compound	case	method	remark	result
amorphous In2O3	In atom (bonded to 6 O; 3.95 Å from the defect) at an O vacancy holding one H (charge +1; as H on metal; the missing O was bonded to 4 In; nearest metals In at 2.0 Å, In at 2.3 Å, In at 2.4 Å, In at 2.8 Å and In at 4.0 Å)	HSE06 on r²SCAN geometries	such values missed their lab check, which had only other elements; a learned potential made the glass	C_Q(¹¹⁵In) -162 MHz
non-crystalline In–Ga–Zn oxide with [In]:[Ga]:[Zn] = 4:1:1	In atom (bonded to 6 O; 3.75 Å from the defect) at an O vacancy (charge 0; the missing O was bonded to 3 In and 2 Zn; nearest metals In at 1.5 Å, In at 2.3 Å, In at 2.4 Å, Zn at 2.4 Å and Zn at 2.5 Å)	DFT (r2SCAN)	such values missed their lab check, which had only other elements; a learned potential made the glass	C_Q(¹¹⁵In) 138 MHz; electric-field-gradient (EFG) asymmetry η 0.82
a-InGaO (In:Ga = 3:1)	In atom (bonded to 5 O at 2.03 to 2.26 Å), pristine, quenched model 6	r²SCAN with semicore states	such values missed their lab check, which had only other elements; a learned potential made the glass	C_Q(¹¹⁵In) -282 MHz
a-InZnO (In:Zn = 5:1)	In atom (bonded to 5 O; 2.69 Å from the defect) at an O vacancy holding two H (charge +2; as one H on metal and a hydroxyl; the missing O was bonded to 2 In and 1 Zn; nearest metals Zn at 1.9 Å, In at 2.3 Å, In at 2.5 Å, Zn at 2.7 Å and In at 3.4 Å)	LAK on r²SCAN geometries	such values missed their lab check, which had only other elements; a learned potential made the glass	C_Q(¹¹⁵In) 294 MHz
a-InGaO (In:Ga = 1:2)	In atom (bonded to 6 O; 2.15 Å from the defect) at an O vacancy (charge +2; the missing O was bonded to 1 In and 2 Ga; nearest metals Ga at 2.1 Å, In at 2.1 Å, Ga at 2.2 Å, Ga at 2.6 Å and Ga at 3.4 Å)	LAK on r²SCAN geometries	such values missed their lab check, which had only other elements; a learned potential made the glass	C_Q(¹¹⁵In) -116 MHz
amorphous In-Ga-Zn oxide (In:Ga:Zn = 3:2:1)	In atom (bonded to 5 O at 2.04 to 2.24 Å), defect-free, quenched sample 6	LAK on r²SCAN geometries	such values missed their lab check, which had only other elements; a learned potential made the glass	C_Q(¹¹⁵In) -278 MHz
amorphous In-Zn oxide (In:Zn = 1:2)	In atom (bonded to 5 O; to 4 O without the defect; 3.88 Å from the defect) at interstitial H (charge -1; as a hydroxyl; nearest metals Zn at 2.4 Å, Zn at 2.4 Å, In at 2.6 Å, In at 2.7 Å and Zn at 2.7 Å)	HSE06 on r²SCAN geometries	such values missed their lab check, which had only other elements; a learned potential made the glass; it may ionize in a larger cell; metals trap two of the electrons, and in HSE06 such forms are almost never as stable as charge +1; includes a lasting rearrangement of the glass	C_Q(¹¹⁵In) 249 MHz
a-InGaO (In:Ga = 1:5)	In atom (bonded to 6 O; 3.01 Å from the defect) at interstitial H (charge -1; as a hydroxyl; nearest metals Ga at 2.4 Å, In at 2.6 Å, Ga at 2.7 Å, Ga at 2.9 Å and Ga at 2.9 Å)	LAK on r²SCAN geometries	such values missed their lab check, which had only other elements; a learned potential made the glass; metals trap two of the electrons, and in HSE06 such forms are almost never as stable as charge +1; the sign means little, as η is near 1	C_Q(¹¹⁵In) 155 MHz
non-crystalline In–Ga–Zn oxide with [In]:[Ga]:[Zn] = 1:1:4	In atom (bonded to 5 O; 3.76 Å from the defect) at an O vacancy with one H 3.4 Å away (charge -1; as H on metal; the missing O was bonded to 1 Ga and 2 Zn; the metals nearest to the vacant site are Zn at 1.6 Å, Zn at 1.7 Å, Zn at 2.1 Å, Zn at 2.2 Å and Zn at 3.3 Å)	DFT (r2SCAN)	such values missed their lab check, which had only other elements; a learned potential made the glass; it may ionize in a larger cell; metals trap two of the electrons, and in HSE06 such forms are almost never as stable as charge +1; includes a lasting rearrangement of the glass; the sign means little, as η is near 1	C_Q(¹¹⁵In) -116 MHz; electric-field-gradient (EFG) asymmetry η 0.90
a-InGaO (In:Ga = 2:1)	In atom (bonded to 6 O; 2.86 Å from the defect) at interstitial H (charge -1; as a hydroxyl; nearest metals Ga at 2.4 Å, In at 2.5 Å, In at 2.6 Å, In at 2.6 Å and In at 2.9 Å)	LAK on r²SCAN geometries	such values missed their lab check, which had only other elements; a learned potential made the glass; it may ionize in a larger cell; metals trap two of the electrons, and in HSE06 such forms are almost never as stable as charge +1	C_Q(¹¹⁵In) 196 MHz
non-crystalline In–Ga–Zn oxide with [In]:[Ga]:[Zn] = 1:4:1	In atom (bonded to 5 O; to 6 O without the defect; 2.52 Å from the defect) at an O vacancy holding one H (charge -1; as H on metal; the missing O was bonded to 1 In and 3 Ga; nearest metals Ga at 1.8 Å, Ga at 2.0 Å, In at 2.5 Å, Ga at 2.5 Å and Ga at 3.1 Å)	DFT (r2SCAN)	such values missed their lab check, which had only other elements; a learned potential made the glass; metals trap two of the electrons, and in HSE06 such forms are almost never as stable as charge +1	C_Q(¹¹⁵In) 197 MHz; electric-field-gradient (EFG) asymmetry η 0.55
a-InZnO (In:Zn = 2:1)	In atom (bonded to 6 O; to 5 O without the defect; 2.61 Å from the defect) at an O vacancy holding two H (charge 0; as two H on metals; the missing O was bonded to 4 In; nearest metals In at 1.7 Å, In at 2.4 Å, In at 2.4 Å, In at 2.8 Å and Zn at 3.7 Å)	LAK on r²SCAN geometries	such values missed their lab check, which had only other elements; a learned potential made the glass; includes a lasting rearrangement of the glass	C_Q(¹¹⁵In) 359 MHz
a-InZnO (In:Zn = 1:1)	In atom (bonded to 6 O; 3.91 Å from the defect) at interstitial H (charge +1; as a hydroxyl; nearest metals Zn at 2.2 Å, In at 2.6 Å, In at 2.7 Å, In at 2.7 Å and In at 2.9 Å)	HSE06 on r²SCAN geometries	such values missed their lab check, which had only other elements; a learned potential made the glass	C_Q(¹¹⁵In) 290 MHz
a-InGaO (In:Ga = 1:1)	In atom (bonded to 5 O at 2.07 to 2.21 Å), pristine, quenched model 7	LAK on r²SCAN geometries	such values missed their lab check, which had only other elements; a learned potential made the glass	C_Q(¹¹⁵In) 177 MHz
a-InZnO (In:Zn = 1:5)	In atom (bonded to 5 O; 3.95 Å from the defect) at an O vacancy (charge 0; the missing O was bonded to 1 In and 3 Zn; nearest metals Zn at 1.5 Å, Zn at 2.0 Å, Zn at 2.4 Å, In at 2.5 Å and Zn at 3.1 Å)	LAK on r²SCAN geometries	such values missed their lab check, which had only other elements; a learned potential made the glass	C_Q(¹¹⁵In) -142 MHz
non-crystalline In–Ga–Zn oxide with [In]:[Ga]:[Zn] = 1:1:2	In atom (bonded to 4 O; 3.74 Å from the defect) at an O vacancy holding one H (charge +1; as H on metal; the missing O was bonded to 2 Ga and 1 Zn; nearest metals Ga at 1.8 Å, Zn at 2.2 Å, Ga at 2.9 Å, Zn at 3.1 Å and Zn at 3.2 Å)	HSE06 on r²SCAN geometries	such values missed their lab check, which had only other elements; a learned potential made the glass; includes a lasting rearrangement of the glass; the sign means little, as η is near 1	C_Q(¹¹⁵In) 283 MHz
amorphous In-Ga-Zn oxide (In:Ga:Zn = 1:2:1)	In atom (bonded to 5 O; to 6 O without the defect; 2.20 Å from the defect) at an O vacancy holding two H (charge +2; as one H on metal and a hydroxyl; the missing O was bonded to 2 In, 1 Ga and 1 Zn; nearest metals Zn at 2.0 Å, In at 2.2 Å, In at 2.3 Å, Ga at 2.5 Å and In at 3.4 Å)	LAK on r²SCAN geometries	such values missed their lab check, which had only other elements; a learned potential made the glass	C_Q(¹¹⁵In) 217 MHz
amorphous In-Ga-Zn oxide (In:Ga:Zn = 2:1:2)	In atom (bonded to 5 O; 3.71 Å from the defect) at an O vacancy (charge +2; the missing O was bonded to 3 In; nearest metals In at 2.3 Å, In at 2.4 Å, In at 2.5 Å, Zn at 3.2 Å and In at 3.4 Å)	LAK on r²SCAN geometries	such values missed their lab check, which had only other elements; a learned potential made the glass; includes a lasting rearrangement of the glass	C_Q(¹¹⁵In) -150 MHz
amorphous In-Ga-Zn oxide (In:Ga:Zn = 10:1:1)	In atom (bonded to 6 O at 2.12 to 2.23 Å), defect-free, quenched sample 5	r²SCAN with semicore states	such values missed their lab check, which had only other elements; a learned potential made the glass	C_Q(¹¹⁵In) 121 MHz
amorphous In-Ga-Zn oxide (In:Ga:Zn = 3:1:1)	In atom (bonded to 6 O at 2.12 to 2.25 Å) (the lower in coupling of 2 such), defect-free, quenched sample 7	r²SCAN with semicore states	such values missed their lab check, which had only other elements; a learned potential made the glass	C_Q(¹¹⁵In) -171 MHz
non-crystalline In–Ga–Zn oxide with [In]:[Ga]:[Zn] = 5:1:3	In atom (bonded to 5 O; to 6 O without the defect; 2.39 Å from the defect) at an O vacancy holding one H (charge -1; as H on metal; the missing O was bonded to 2 In and 2 Zn; nearest metals Zn at 1.7 Å, Zn at 2.0 Å, In at 2.3 Å, In at 2.4 Å and Ga at 3.5 Å)	DFT (r2SCAN)	such values missed their lab check, which had only other elements; a learned potential made the glass; it may ionize in a larger cell; metals trap two of the electrons, and in HSE06 such forms are almost never as stable as charge +1; the sign means little, as η is near 1	C_Q(¹¹⁵In) -170 MHz; electric-field-gradient (EFG) asymmetry η 0.93
non-crystalline In–Ga–Zn oxide with [In]:[Ga]:[Zn] = 4:2:3	In atom (with a share of the trapped electrons; neighbours O at 2.11, 2.12, 2.17 and 2.20 Å; nearest metal Zn at 2.60 Å; 2.17 Å from the defect) at an O vacancy with one H 3.7 Å away (charge -1; as H on metal; the missing O was bonded to 1 In, 1 Ga and 2 Zn; the metals nearest to the vacant site are Zn at 1.6 Å, In at 2.0 Å, In at 2.2 Å, Zn at 2.3 Å and Ga at 3.0 Å)	HSE06 on r²SCAN geometries	such values missed their lab check, which had only other elements; a learned potential made the glass; it may ionize in a larger cell; metals trap two of the electrons, and in HSE06 such forms are almost never as stable as charge +1	C_Q(¹¹⁵In) -195 MHz; electric-field-gradient (EFG) asymmetry η 0.27
non-crystalline In–Ga–Zn oxide with [In]:[Ga]:[Zn] = 2:3:1	In atom (bonded to 6 O at 2.13 to 2.42 Å), pristine, quenched model 5	LAK on r²SCAN geometries	such values missed their lab check, which had only other elements; a learned potential made the glass	C_Q(¹¹⁵In) -100 MHz
a-InGaZnO₄ model prepared by cooling at 3 K/ps	In atom (bonded to 6 O; to 7 O without the defect; 3.11 Å from the defect) at an O vacancy (charge 0; the missing O was bonded to 2 In and 1 Ga; nearest metals In at 1.4 Å, In at 2.3 Å, Ga at 2.4 Å, In at 3.1 Å and Zn at 3.2 Å)	DFT (r2SCAN)	such values missed their lab check, which had only other elements; a learned potential made the glass; the sign means little, as η is near 1	C_Q(¹¹⁵In) -164 MHz; electric-field-gradient (EFG) asymmetry η 0.90